First-principles data

Calculations on V16AlSi14As17 [Cmm2, No. 35] with r²SCAN yield a magnetic moment of 0.00 μB per atom.

Calculations on Rb2B3C22 [Cmmm, No. 65] with r²SCAN yield a magnetic moment of 0.00 μB per atom.